At the DFT (r2SCAN) level, Ce₂Rh₂Tl (P4/mbm) shows a 6s-projected electron count per Tl site in the occupied bands of 1.3, an occupied Tl 6s band centre relative to EF of -6.94 eV, a 6p-projected electron count per Tl site in the occupied bands of 1.9 and an occupied Tl 6p band centre relative to EF of -2.08 eV.